{"compound": "substitutional zirconium at the Hf site in the 180° polarization domain wall lying on (010) in Pca2_1 HfO2", "system": "with the tetragonal pattern reversed and the polar layers in register, which is locally Pbca, at +1% biaxial strain across the polar axis, charge 0, defect at (0, 0, 0) of the non-polar parent's cell, one defect per 53 Å² of wall", "method": "r2SCAN+rVV10", "shortest bond length of Zr at its most favourable position at the domain wall [Å]": 2.05, "Zr Bader charge at the energetically favored wall site [e]": 2.70, "shortest bond distance around Zr in the more stable domain [Å]": 2.04, "net Bader charge of Zr in the lower-energy domain [e]": 2.70}